Computed values

Crystal  System  Theory  Remark  Solute binding energy relative to a substitutional site in bulk Si, negative if bound [eV]
Au substituting for Si at the Σ13 (510)[001] symmetric tilt grain boundary in diamond-cubic Si  substituting for Si 0.3 Å from the boundary plane, charge 0, one solute atom per 1.51 nm²  r²SCAN  not checked against measurements  -0.58